Computed values

According to PBEsol+SOC, tetragonal NpSbTe [P4/nmm, no. 129] has a N(E) within ~0.4 eV of E$_F$ of 1.907 states/eV per atom, a maximum spin magnetic moment on a single atom of 3.341 μ_B and a maximum absolute m$_{orb}$ over all atomic sites of 3.405 μ_B. According to DFT-HSE06, orthorhombic LaCu$_2$Sb$_2$ [Cmme, no. 67] has a N(E) within ~0.4 eV of E$_F$ of 0.223 states/eV per atom.